Task: estimate the RPBE//rev-vdW-DF2 result for the reaction CH3OH* → CH3* + OH* on Mo(110) precovered with 1.7 C6H6 per nm² (1.75 nm² cell) (remark: the program warned about an electronic state).
Answer: transition-state energy relative to the adsorbed reactant 0.97 eV and reverse activation energy relative to the separately adsorbed products 2.41 eV